| compound | symmetry | case | functional | remark | result |
|---|---|---|---|---|---|
| SrCaTe4 | P4/nbm | (100) surface, 13.7 Å film | HSE06 | - | surface energy γ 0.38 J m⁻² |
| Cs2NaLaBr2Cl4 | I4/mmm | - | HSE06@PBE | - | calculated band gap Eg 6.19 eV |
| Sn4SeTe3 | Cmmm | Br_Se, substituted fraction x = 1/4 | BEEF-vdW | - | calculated ε(lowest unoccupied) − ε(highest occupied) 0.000 eV |
| chalcopyrite zinc silicon phosphide | I-42d | Hg_Zn, substituted fraction x = 1/10 | PBEsol | - | substitutional energy 0.94 eV |
| TiV2Mo | - | (110) film, about 9 Å thick, with Hf for the outermost Ti | PBEsol | - | DOS within ~0.2 eV of EF 1.477 states/eV per atom |
| NiSeS | - | N_S in a sheet, dopant: N, 12.5% | PBEsol | - | DOS within ~0.4 eV of EF 0.539 states/eV per atom |
| Al3B3P4As2 | P3m1 | neutral Va_B (next to 4 P), 48-atom cell, chemical potentials of the pure elements | LDA | doubtful: it includes the strain energy of another functional's geometry | energy of formation 1.89 eV |
| InGaAl2N4 (indium gallium aluminum nitride) | I-4 | Zn_Al (site 1 of 2), substituted fraction x = 1/8 | r2SCAN | - | net spin magnetisation per cell 0.989 μ_B; largest local magnetic moment (spin contribution) 0.150 μ_B |